Calculations on a Ga atom occupying an In lattice site in L21 LuAu2In (site fraction 1/8) with GGA-PBE (remark: doubtful) yield a substitutional energy of 0.16 eV. With PET-OMat-S+D3(BJ) (machine-learned potential), we obtain for Si substituting for Ga (next to 1 Ga and 3 Te) in Ga2TeSe (P-6m2) (1 in 16) a substitutional energy of 0.94 eV. With MACE-MPA-0 (machine-learned potential), we obtain for a Cl atom occupying a Se lattice site in CdZn2S2Se (Imm2, No. 44) (site fraction 1/5) a substitutional energy of -0.19 eV. Calculations on a Mg atom occupying a Ga lattice site (site 2 of 2) in InGa2Al3N6 (P1, No. 1) (site fraction 1/4) with revPBE (remark: doubtful: it includes the strain energy of another functional's geometry) yield a substitutional energy of 1.17 eV.